compound; system; theory; remark; highest zone-center phonon [cm⁻¹]; expt.
monoclinic gallium oxide; -1% uniaxial strain parallel to [010]; PBEsol; without LO-TO splitting; 737; unstrained Ga2O3 (β, C2/m): highest zone-centre phonon 772 cm⁻¹ (298 K, Ag(10), highest Raman-active mode)